{"formula": "Ru2O5(301) surface", "sg": "C2/c", "xc": "r2SCAN meta-GGA", "surface energy per unit area [J/m2]": 1.1}
{"formula": "Ga5SnSb3Te(232) surface", "sg": "P1", "xc": "r2SCAN+rVV10", "surface energy per unit area [J/m2]": 0.7}
{"formula": "Sc2GaP(111) surface", "sg": "Cmcm", "xc": "r2SCAN meta-GGA", "surface energy per unit area [J/m2]": 1.0}
{"formula": "α-Ge3N4(10-10) surface", "xc": "r2SCAN meta-GGA", "remark": "may be polar", "surface energy per unit area [J/m2]": 2.1}